First-principles data

According to r2SCAN+rVV10, SrPbGeSe4 (Ama2) has an optical transition energy (median) of 4.514 eV.